{"compound": "SrPd2Sn2", "space_group": "P21/m", "method": "r2SCAN meta-GGA", "field gradient Vzz (Sr) [×10²¹ V/m²]": 1.22, "field gradient's asymmetry (Sr)": 0.31, "quadrupole coupling size (Sr) [MHz]": 9.02, "highest NQR line (Sr) [MHz]": 1.49}
{"compound": "TlAgAcCl5", "space_group": "C2/c", "method": "r2SCAN+rVV10", "field gradient Vzz (Tl) [×10²¹ V/m²]": 9.84, "field gradient's asymmetry (Tl)": 0.55, "field gradient Vzz (Ag) [×10²¹ V/m²]": -5.25, "field gradient's asymmetry (Ag)": 0.20, "field gradient Vzz (Ac) [×10²¹ V/m²]": 14.0, "field gradient's asymmetry (Ac)": 0.95}
{"compound": "MoTe2Se2Br", "space_group": "P-1", "method": "r2SCAN+rVV10", "field gradient Vzz (Mo) [×10²¹ V/m²]": 1.66, "field gradient's asymmetry (Mo)": 0.73, "quadrupole coupling size (Mo) [MHz]": 0.881, "highest NQR line (Mo) [MHz]": 0.244, "field gradient Vzz (Br) [×10²¹ V/m²]": 20.3, "field gradient's asymmetry (Br)": 0.87}
{"compound": "Sr2CoF6", "space_group": "P21/c", "method": "r2SCAN+U", "field gradient Vzz (Sr) [×10²¹ V/m²]": -4.45, "field gradient's asymmetry (Sr)": 0.49, "quadrupole coupling size (Sr) [MHz]": 32.8, "highest NQR line (Sr) [MHz]": 5.36, "field gradient Vzz (Co) [×10²¹ V/m²]": 10.4, "field gradient's asymmetry (Co)": 0.61}
{"compound": "NbNi4B2", "space_group": "Cmmm", "method": "r2SCAN meta-GGA", "field gradient Vzz (Nb) [×10²¹ V/m²]": -2.36, "field gradient's asymmetry (Nb)": 0.29, "quadrupole coupling size (Nb) [MHz]": 18.3, "highest NQR line (Nb) [MHz]": 3.02, "field gradient Vzz (B) [×10²¹ V/m²]": -0.29, "field gradient's asymmetry (B)": 0.07}
{"compound": "La11Mg9Ag4", "space_group": "Cmmm", "method": "r2SCAN meta-GGA", "field gradient Vzz (Ag) [×10²¹ V/m²]": 9.76, "field gradient's asymmetry (Ag)": 0.34}
{"compound": "AcAlWO6", "space_group": "P-31c", "method": "r2SCAN meta-GGA", "field gradient Vzz (Al) [×10²¹ V/m²]": -0.43, "field gradient's asymmetry (Al)": 0.00, "quadrupole coupling size (Al) [MHz]": 1.52, "highest NQR line (Al) [MHz]": 0.455, "field gradient Vzz (Ac) [×10²¹ V/m²]": -17.9, "field gradient's asymmetry (Ac)": 0.00}
{"compound": "MnSe2O5", "space_group": "Pbcn", "method": "r2SCAN+U", "field gradient Vzz (Mn) [×10²¹ V/m²]": -1.12, "field gradient's asymmetry (Mn)": 0.67, "quadrupole coupling size (Mn) [MHz]": 8.90, "highest NQR line (Mn) [MHz]": 2.49, "field gradient Vzz (Se) [×10²¹ V/m²]": -36.7, "field gradient's asymmetry (Se)": 0.46}
{"compound": "RaNp2F11", "space_group": "Ibam", "method": "r2SCAN+U", "field gradient Vzz (Ra) [×10²¹ V/m²]": 3.87, "field gradient's asymmetry (Ra)": 0.61}
{"compound": "LaCuP", "space_group": "P-6m2", "method": "r2SCAN meta-GGA", "field gradient Vzz (La) [×10²¹ V/m²]": -1.20, "field gradient's asymmetry (La)": 0.00, "quadrupole coupling size (La) [MHz]": 5.97, "highest NQR line (La) [MHz]": 1.28, "field gradient Vzz (Cu) [×10²¹ V/m²]": 5.43, "field gradient's asymmetry (Cu)": 0.00}
{"compound": "CsRb4CuSb2", "space_group": "R-3m", "method": "r2SCAN+rVV10", "field gradient Vzz (Cs) [×10²¹ V/m²]": -0.166, "field gradient's asymmetry (Cs)": 0.00, "quadrupole coupling size (Cs) [MHz]": 0.014, "highest NQR line (Cs) [MHz]": 0.003, "field gradient Vzz (Cu) [×10²¹ V/m²]": -8.19, "field gradient's asymmetry (Cu)": 0.00}
{"compound": "calcium tartrate", "space_group": "C2/c", "method": "r2SCAN+rVV10", "field gradient Vzz (Ca) [×10²¹ V/m²]": 1.47, "field gradient's asymmetry (Ca)": 0.98, "quadrupole coupling size (Ca) [MHz]": 1.45, "highest NQR line (Ca) [MHz]": 0.278}
{"compound": "BaCaCuSb2", "space_group": "Cmc21", "method": "r2SCAN+rVV10", "field gradient Vzz (Ba) [×10²¹ V/m²]": 6.66, "field gradient's asymmetry (Ba)": 0.71, "quadrupole coupling size (Ba) [MHz]": 38.0, "highest NQR line (Ba) [MHz]": 20.5, "field gradient Vzz (Ca) [×10²¹ V/m²]": -0.81, "field gradient's asymmetry (Ca)": 0.94}
{"compound": "PaOsPO", "space_group": "P4/nmm", "method": "r2SCAN meta-GGA", "field gradient Vzz (P) [×10²¹ V/m²]": -3.52, "field gradient's asymmetry (P)": 0.00, "field gradient Vzz (O) [×10²¹ V/m²]": -0.23, "field gradient's asymmetry (O)": 0.00, "quadrupole coupling size (O) [MHz]": 0.143, "highest NQR line (O) [MHz]": 0.043}
{"compound": "BaBe2Si2O7", "space_group": "Pnma", "method": "r2SCAN meta-GGA", "field gradient Vzz (Ba) [×10²¹ V/m²]": -5.52, "field gradient's asymmetry (Ba)": 0.34, "quadrupole coupling size (Ba) [MHz]": 31.5, "highest NQR line (Ba) [MHz]": 16.1, "field gradient Vzz (Be) [×10²¹ V/m²]": -0.22, "field gradient's asymmetry (Be)": 0.45}
{"compound": "RbIBr", "space_group": "I4/mmm", "method": "r2SCAN+rVV10", "field gradient Vzz (Rb) [×10²¹ V/m²]": 1.79, "field gradient's asymmetry (Rb)": 0.00, "quadrupole coupling size (Rb) [MHz]": 5.78, "highest NQR line (Rb) [MHz]": 2.89, "field gradient Vzz (I) [×10²¹ V/m²]": 116, "field gradient's asymmetry (I)": 0.00}